DFT results

| crystal | system | method | remark | result |
|---|---|---|---|---|
| the reaction O3* → O2* + O* on Ru(10-11) | - | harmonic transition-state theory on optB88-vdW//rev-vdW-DF2 | the same calculation in rev-vdW-DF2 missed its lab check on barriers; it probably has a faster way to split; no saddle, as the path falls straight to the products; a reactant or product has no intact minimum | log10 of the backward rate constant in s⁻¹ (300 °C, per site at unit coverages) -10.5 |
| loss of a C atom from CHCCCHCHC* to the Ni/Si-terminated NiSi(111) surface, leaving CHCHCCCH* + C* | - | harmonic transition-state theory on r²SCAN+rVV10//rev-vdW-DF2 | the same calculation in rev-vdW-DF2 missed its lab check on barriers; the surface itself rearranges | log10 of the backward rate constant in s⁻¹ (300 °C, per site at unit coverages) 0.0 |
| CH₃NH* dissociation to CH₃N* + H* on Si-terminated PtSi(011) (cell axes ordered b < a < c) | - | harmonic transition-state theory on rev-vdW-DF2 | this method missed its lab check on barriers; the surface itself rearranges | log10 of the backward rate constant in s⁻¹ (300 °C, per site at unit coverages) 4.0 |
| the reaction BBB* → B2* + B* on Si-terminated tetragonal WSi2(112) | - | harmonic transition-state theory on optB88-vdW//rev-vdW-DF2 | the same calculation in rev-vdW-DF2 missed its lab check on barriers; an adsorbed atom has sunk below the surface; the surface itself rearranges; a lower path, on which other bonds change too, may exist; only an estimate, as no saddle converged | log10 of the backward rate constant in s⁻¹ (300 °C, per site at unit coverages) 5.4 |
| surface step CH₃C* ⟶ CH₃* + C* on the silicon-terminated (112) facet of tetragonal MoSi₂ | - | harmonic transition-state theory on rev-vdW-DF2 | this method missed its lab check on barriers; the surface itself rearranges | log10 of the backward rate constant in s⁻¹ (300 °C, per site at unit coverages) -3.3 |
| reaction Al(CH3)2(Cp)* → Al(CH3)(Cp)* + CH3* on Al-terminated Al3Ti(110) | - | harmonic transition-state theory on optB88-vdW//rev-vdW-DF2 | the same calculation in rev-vdW-DF2 missed its lab check on barriers; no saddle was found on the path; a reactant or product has no intact minimum | log10 of the backward rate constant in s⁻¹ (300 °C, per site at unit coverages) 10.8 |
| elementary step BHCl* + * → BCl* + H* on Rh(211) | - | harmonic transition-state theory on RPBE//rev-vdW-DF2 | - | log10 of the backward rate constant in s⁻¹ (300 °C, per site at unit coverages) 8.0 |
| hydrogen loss from adsorbed CHNH (CHNH* → HCN* + H*) on the Si/Ti-terminated C54-TiSi₂(131) slab with bulk axes a < b < c | - | harmonic transition-state theory on optB88-vdW//rev-vdW-DF2 | the same calculation in rev-vdW-DF2 missed its lab check on barriers; the surface itself rearranges | log10 of the backward rate constant in s⁻¹ (300 °C, per site at unit coverages) 5.7 |
| surface step NH₃* + F* → NH₂* + HF* on an Mo(321) slab carrying 7.2 preadsorbed F atoms per nm² | cell cross-section 1.11 nm^2 | harmonic transition-state theory on RPBE//rev-vdW-DF2 | an adsorbed state may be short-lived | log10 of the backward rate constant in s⁻¹ (300 °C, per site at unit coverages) 9.6 |
| reaction Al(C2H5)2(Cp)* → Al(C2H5)(Cp)* + C2H5* on Al-terminated θ-CuAl2(001) | - | harmonic transition-state theory on RPBE//rev-vdW-DF2 | a bond is so stretched that an adsorbate may be little more than its pieces | log10 of the backward rate constant in s⁻¹ (300 °C, per site at unit coverages) 3.9 |
| elementary step ZnF₂* + * → ZnF* + F* on W(110) | - | harmonic transition-state theory on rev-vdW-DF2 | this method missed its lab check on barriers; no saddle, as the path falls straight to the products | log10 of the backward rate constant in s⁻¹ (300 °C, per site at unit coverages) 10.1; log10 of the reaction probability per collision from the gas (300 °C) 0.0 |
| O₂* → 2 O* on the Si-terminated (101̄2) surface of TaSi₂ | - | harmonic transition-state theory on optB88-vdW//rev-vdW-DF2 | the same calculation in rev-vdW-DF2 missed its lab check on barriers; the surface itself rearranges; it probably has a faster way to split; no saddle, as the path falls straight to the products; a reactant or product has no intact minimum | log10 of the backward rate constant in s⁻¹ (300 °C, per site at unit coverages) -30.8 |
| loss of a C atom from CH₂C* to the Al/Co-terminated CoAl(110) surface, leaving CH₂* + C* | - | harmonic transition-state theory on optB88-vdW//rev-vdW-DF2 | the same calculation in rev-vdW-DF2 missed its lab check on barriers; a lower minimum than the products' lies just after the saddle | log10 of the backward rate constant in s⁻¹ (300 °C, per site at unit coverages) 2.0 |
| conversion of NH₃* and Br* to NH₂* and HBr* on the mixed Mo–N termination of β-Mo₂N(001) | - | harmonic transition-state theory on rev-vdW-DF2 | this method missed its lab check on barriers | log10 of the backward rate constant in s⁻¹ (300 °C, per site at unit coverages) 12.1 |
| dissociation of adsorbed BBB into adsorbed B2 and B on the Al/Sc-terminated Al₃Sc(111) surface | - | harmonic transition-state theory on r²SCAN+rVV10//rev-vdW-DF2 | the same calculation in rev-vdW-DF2 missed its lab check on barriers; the surface itself rearranges; an adsorbed atom has sunk below the surface | log10 of the backward rate constant in s⁻¹ (300 °C, per site at unit coverages) -3.0 |
| Si₃H₈(a) → SiH₃SiH₂(a) + SiH₃(a) at the Si-terminated CoSi₂(111) surface | - | harmonic transition-state theory on optB88-vdW//rev-vdW-DF2 | the same calculation in rev-vdW-DF2 missed its lab check on barriers; a bond is so stretched that an adsorbate may be little more than its pieces | log10 of the backward rate constant in s⁻¹ (300 °C, per site at unit coverages) -6.7 |
| Langmuir–Hinshelwood reaction of Ta(NH)I₅* with H* yielding Ta(NH)I₄* and HI* on N-terminated epsilon-TaN(101̄1) | - | harmonic transition-state theory on optB88-vdW//rev-vdW-DF2 | the same calculation in rev-vdW-DF2 missed its lab check on barriers; the barrier may be far too high, as the path may not begin at the reactant's lowest pose; probably too high; only an estimate, as no saddle converged | log10 of the backward rate constant in s⁻¹ (300 °C, per site at unit coverages) -16.3 |
| dissociation of adsorbed OSiO into adsorbed SiO and adsorbed O on the Ru/Si-terminated (110) surface of CsCl-type RuSi | - | harmonic transition-state theory on r²SCAN+rVV10//rev-vdW-DF2 | the same calculation in rev-vdW-DF2 missed its lab check on barriers; a pose that displaces a surface atom is lower | log10 of the backward rate constant in s⁻¹ (300 °C, per site at unit coverages) 8.4 |
| reaction SiOCH(CH2N(CH3)2)(CH3)* → dmap* + Si* on Ni-terminated δ-Ni2Si(100) (axes b < a < c) | dmap: 1-dimethylamino-2-propoxide | harmonic transition-state theory on RPBE//rev-vdW-DF2 | the surface itself rearranges; the saddle has no imaginary mode on a rigid slab | log10 of the backward rate constant in s⁻¹ (300 °C, per site at unit coverages) 4.4 |
| the reaction AlHF* → AlH* + F* on Al/Ir-terminated IrAl(110) | - | harmonic transition-state theory on RPBE//rev-vdW-DF2 | - | log10 of the backward rate constant in s⁻¹ (300 °C, per site at unit coverages) 11.4 |
| dissociation of adsorbed BBB into B2* and B* on Si-terminated NbSi₂(101̄2) | - | harmonic transition-state theory on rev-vdW-DF2 | this method missed its lab check on barriers; the saddle has no imaginary mode on a rigid slab; the surface itself rearranges | log10 of the backward rate constant in s⁻¹ (300 °C, per site at unit coverages) 8.7 |
| reaction HI* → H* + I* on Al/Ni-terminated NiAl(110) precovered with 10.7 O per nm² | cell cross-section 0.94 nm^2 | harmonic transition-state theory on optB88-vdW//rev-vdW-DF2 | the same calculation in rev-vdW-DF2 missed its lab check on clean surfaces' barriers; the surface itself rearranges; the saddle is mainly another motion than the bond's breaking | log10 of the backward rate constant in s⁻¹ (300 °C, per site at unit coverages) 2.0 |
| Ta(CH₃)₃Cl₂* + AlI₂* → Ta(CH₃)₃Cl* + AlClI₂* step on the (110) surface of Al₃Ta with Al termination | - | harmonic transition-state theory on optB88-vdW//rev-vdW-DF2 | the same calculation in rev-vdW-DF2 missed its lab check on barriers; only an estimate, as no saddle converged | log10 of the backward rate constant in s⁻¹ (300 °C, per site at unit coverages) -3.8 |
| dissociation of adsorbed RuCl₄ into RuCl₃* and Cl* on Al-terminated RuAl(100) | - | harmonic transition-state theory on r²SCAN+rVV10//rev-vdW-DF2 | the same calculation in rev-vdW-DF2 missed its lab check on barriers; a bond is so stretched that an adsorbate may be little more than its pieces; may be bound too weakly, as this method favours another spin | log10 of the backward rate constant in s⁻¹ (300 °C, per site at unit coverages) 6.8 |
| formation of Al(N(CH₃)₂)2Cl* and TiCl₃* from Al(N(CH₃)₂)2* and TiCl₄* on the Al termination of γ-TiAl(110) | - | harmonic transition-state theory on optB88-vdW//rev-vdW-DF2 | the same calculation in rev-vdW-DF2 missed its lab check on barriers; the program warned about an electronic state; close to its periodic image, so may depend on the cell's size | log10 of the backward rate constant in s⁻¹ (300 °C, per site at unit coverages) 10.3 |
| reaction HCl* → Cl* + H* on Co/Si-terminated CoSi(100) precovered with 8.5 Cl per nm² | cell cross-section 1.17 nm^2 | harmonic transition-state theory on optB88-vdW//rev-vdW-DF2 | the same calculation in rev-vdW-DF2 missed its lab check on clean surfaces' barriers; the surface itself rearranges; the layer rearranges into a higher form than its reference, and a lower one may exist | log10 of the backward rate constant in s⁻¹ (300 °C, per site at unit coverages) 10.4 |